Calculated properties

titanyl fluoride (TiOF₂) (space group #123) was studied in r²SCAN, where its modulus of rigidity equals 76 GPa and its Young's modulus E equals 194 GPa.
Zr₂TiN (space group #71) was studied in r²SCAN, where its modulus of rigidity equals 78 GPa and its Young's modulus E equals 199 GPa.
Within r2SCAN+rVV10, thallium(I) orthoborate (Tl₃BO₃) (space group #176) is found to have a modulus of rigidity of 14 GPa and a Young's modulus E of 36 GPa.
Within r²SCAN, K2PdO2 (space group Immm) is found to have a modulus of rigidity of 21 GPa and a Young's modulus E of 56 GPa.
Within r2SCAN+U, Cu2Mg(PO4)2 (space group P1) is found to have a modulus of rigidity of 51 GPa and a Young's modulus E of 130 GPa.
Within r2SCAN+rVV10, YCuTe2 (space group P3m1) is found to have a modulus of rigidity of 27 GPa and a Young's modulus E of 69 GPa.
ScAl₃N₄ (space group #31) was studied in r²SCAN, where its modulus of rigidity equals 94 GPa and its Young's modulus E equals 241 GPa.
Within r²SCAN, LiTaSiO5 (space group P21/c) is found to have a modulus of rigidity of 66 GPa and a Young's modulus E of 171 GPa.